Calculated properties

With DFT-PBEsol, we obtain for ScAlB2N4 [R3m] (remark: without LO-TO splitting) a top optical phonon of 1114 cm-1.
Calculations on CuPt-ordered GaAlAs2 with PET-OMAD-S (machine-learned potential) (remark: without LO-TO splitting) yield a top optical phonon of 350 cm-1.